Calculated properties

- a-InGaZnO (In:Ga:Zn = 3:1:1), O atom (bonded to 2 In and 1 Ga at 1.94 to 2.12 Å), defect-free, quenched sample 7: HSE06 on r²SCAN geometries (remark: such values missed their lab check; a learned potential made the glass) oxygen-17 quadrupolar coupling C_Q 4.16 MHz
- decomposition of Co(CO)2* to Co(CO)* + CO* on AlCl-covered Al/Co-terminated CoAl(110) at 5.5 AlCl/nm², 0.91 nm² cell: harmonic transition-state theory on rev-vdW-DF2 (remark: this method missed its lab check on clean surfaces' barriers; the layer rearranges into a higher form than its reference, and a lower one may exist; no saddle, as the path falls straight to the products) base-10 logarithm of the forward reaction rate constant in s⁻¹ at 200 °C 12.5, base-10 logarithm of the forward reaction rate constant in s⁻¹ at 300 °C 12.5, base-10 logarithm of the forward reaction rate constant in s⁻¹ at 400 °C 12.5
- H/NbSi2(10-12) (adatom, Si-terminated surface, preadsorbed O at 11.7 nm⁻²), 1.53 nm² cell: rev-vdW-DF2 (remark: this method missed its lab check on clean surfaces; the surface itself rearranges; the layer has a lower arrangement that the search missed; may include a further rebuilding of the surface) ΔEf (vs. H2(g)) -0.22 eV, change in adsorption energy relative to the clean surface (positive = weaker binding) 0.23 eV
- Co atom inserted into amorphous TiSi2O6, charge 0, mean over cells' lowest sites: r2SCAN meta-GGA (remark: this method missed its lab check; a learned potential made the glass; charge or spin leaves the guest in some cells) nearest-neighbor distance of Co 1.88 Å
- a-InGaZnO (In:Ga:Zn = 2:3:1), O atom (bonded to 1 In and 2 Ga; 3.29 Å from the defect) at an O vacancy holding one H (charge +1; as H on metal; the missing O was bonded to 2 In and 2 Ga; nearest metals In at 2.1 Å, Ga at 2.2 Å, Ga at 2.4 Å, In at 2.5 Å and Zn at 2.9 Å): r2SCAN meta-GGA (remark: such values missed their lab check; a learned potential made the glass) oxygen-17 quadrupolar coupling C_Q 5.62 MHz, ηQ 0.07
- the reaction CF3* → CF2* + F* on Ir(100): rev-vdW-DF2 length of the breaking F-C bond in the transition state 1.82 Å, imaginary frequency of the transition state (magnitude, rigid slab) 276 cm^-1, total net Bader charge of the adsorbed species in the TS geometry -0.46 e, zero-point vibrational energy correction to the forward reaction barrier -0.04 eV
- loss of a C atom from CH3C* to the Rh(100) surface, leaving CH3* + C*: optB88-vdW//rev-vdW-DF2 (remark: the same calculation in rev-vdW-DF2 missed its lab check) Ea from the adsorbed reactant 1.19 eV
- hydroxylated α-Al2O3(0001) slab bearing 15.3 bridging OH per square nanometer of surface, band of the antisymmetric Si-C stretch of CH3 bonded to Si (mixed with the Al-O stretch of OH bonded to two Al; rock of CH3 bonded to Si; 2 modes per cell) at the reacting site before the step O-SiMe3* + AlMe3 → O-AlMe2* + SiMe4 (earlier: SiMe3(NMe2) binds at O-H and loses NMe2 as HNMe2), 1.4 nm² cell: rev-vdW-DF2 (remark: such values missed their lab check in r2SCAN+rVV10) intensity-weighted mean harmonic frequency 648 cm^-1
- non-crystalline In-Ga oxide of metal composition In:Ga = 1:5, O atom (bonded to 3 Ga; 2.78 Å from the defect) at an O vacancy holding one H (charge -1; as H on metal; the missing O was bonded to 1 In and 2 Ga; nearest metals Ga at 1.7 Å, In at 1.8 Å, Ga at 2.2 Å, Ga at 3.2 Å and Ga at 3.3 Å): LAK on r²SCAN geometries (remark: such values missed their lab check; a learned potential made the glass; metals trap two of the electrons, and in HSE06 such forms are almost never as stable as charge +1) oxygen-17 quadrupolar coupling C_Q 4.06 MHz
- bare tungsten (110) substrate, band of the C-C stretch of CH3 bonded to C (mixed with the rock of CH3 bonded to C; skeletal bend at S bonded to C and three W; one mode per cell) at the reacting site after the step EtSH → SEt* + H* (EtSH dissociates at a bond to H), 1.1 nm² cell: DFT (PBEsol) (remark: the product may have lower forms) average length of the bonds undergoing the stretching vibration 1.508 Å
- slab of Si0.5Ge0.5(100)-(2×1) with one H at each end of every surface dimer, recoil ejection of H from the surface, kick along the outward normal to the H atom, which has 1 H-Si bond to the surface and lies 0.08 Å below the highest atom, 1.22 nm² cell at 0 K, one trajectory after a recoil of 3.707 eV: r²SCAN molecular dynamics ΔE_pot(t = 2.13 fs) 1.08 eV, ΔE_pot(t = 4.91 fs) 2.44 eV, ΔE_pot(t = 9.06 fs) 3.09 eV, ΔE_pot(t = 14.97 fs) 3.36 eV
- transition state of the gas-phase insertion MoH2(EtCp)2 + SiH2 → MoH(EtCp)2(SiH3), singlet path, step 2 of 2: ωB97X-D3(BJ) magnitude of the imaginary wavenumber 728 cm^-1, Hirshfeld group charge Q of the atoms originating from the first reactant 0.34 e